Simulation summary

Within LAK on r²SCAN geometries, an O atom (bonded to 1 Ga and 3 Zn; 3.20 Å from the defect) at interstitial H (charge -1; as H on metal; nearest metals Zn at 1.6 Å, Zn at 1.8 Å, Zn at 2.6 Å, Ga at 2.9 Å and Zn at 3.2 Å) in amorphous GaZnO_x (Ga/Zn = 1/5) (remark: such values missed their lab check; a learned potential made the glass; usually not the lowest form at this charge) is found to have a ¹⁷O quadrupole coupling constant (C_Q) of 2.31 MHz.
The reaction Fe* + PMe3(g) → Fe(PMe3)* at a top Fe atom (originally bonded to 5 Cl) on FeCl2(10-14) (1.50 nm² cell) was studied in r²SCAN+rVV10 (remark: not checked against measurements), where its ligand-uptake reaction energy equals -1.35 eV.
A Zn atom (bonded to 3 O; to 4 O without the defect; 1.62 Å from the defect) at an O vacancy (charge 0; the missing O was bonded to 1 Ga and 2 Zn; nearest metals Ga at 1.4 Å, Zn at 1.6 Å, Zn at 2.4 Å, Zn at 3.2 Å and In at 3.5 Å) in amorphous InGaZnO4 of low density (5.24 g/cm³) was studied in LAK on r²SCAN geometries (remark: such values missed their lab check; a learned potential made the glass), where its ⁶⁷Zn quadrupolar coupling constant C_Q equals -13.1 MHz.
The reaction Si3H8(g) + H* → Si2H5* + SiH4(g) (exchange with a surface group; the molecule's Si atom gives one of its own H atoms to the leaving group, and takes the surface's) at a surface Si atom on (2×1) phase of H-covered Si(001) (surface cell area 2.36 nm²) was studied in r²SCAN+rVV10 (remark: not checked against measurements), where its adsorption energy before reaction (negative if bound) equals -0.42 eV, its net reaction energy including product desorption, from separated reactants to separated products equals -0.36 eV, its reaction energy excluding product desorption (separated reactants to adsorbed products) equals -0.52 eV and its desorption energy of the gaseous product equals 0.16 eV.